Q: What does r2SCAN meta-GGA give for an In atom (with a share of the trapped electrons; neighbours O at 2.08, 2.26, 2.27 and 2.49 Å; nearest metal Ga at 2.61 Å; 1.78 Å from the defect) at an O vacancy (charge 0; the missing O was bonded to 1 In, 1 Ga and 1 Zn; nearest metals Ga at 1.5 Å, Zn at 1.8 Å, In at 1.8 Å, In at 3.4 Å and Zn at 3.4 Å) in amorphous InGaZnO4 (cooled at 3 K/ps) (remark: such values missed their lab check, which had only other elements; a learned potential made the glass)?
A: The quadrupole coupling constant C_Q of ¹¹⁵In is -409 MHz and the ηQ is 0.68.